Computed values

crystal & case & theory & lattice strain perpendicular to the (0001) planes [%] \\
\hline
WC-type tantalum nitride & under biaxial strain of -2.4% in the (0001) plane & PBEsol & 0.963 \\